Calculated properties

## Ge, H interstitial defect, at the measured lattice, charge 0, spin 1/2, about D3d symmetry, nucleus: Ge with 4 Ge at 2.45 Å, 4.02 Å from the atom with the most spin, mean of 12 alike
HSE06 hybrid DFT results
remark: this charge is never the stable one; probably depends on the cell's size; the isotropic part lacks core polarization
isotropic hyperfine coupling A_iso of the ⁷³Ge nucleus: -5.19 MHz
anisotropic ⁷³Ge hyperfine coupling constant b (A∥ = a + 2b): 0.06 MHz

## alpha-quartz GeO2, Al incorporated on the Ge sublattice paired with N incorporated on the O sublattice, charge +1, spin 1/2, about C1 symmetry, nucleus: Ge with 3 O at 1.72 to 1.77 Å and 1 N at 1.92 Å, 1.92 Å from the atom with the most spin
DD-PBE0 on HSE06 geometries results
remark: the isotropic part lacks core polarization
isotropic hyperfine coupling A_iso of the ⁷³Ge nucleus: 11.7 MHz
anisotropic ⁷³Ge hyperfine coupling constant b (A∥ = a + 2b): 0.70 MHz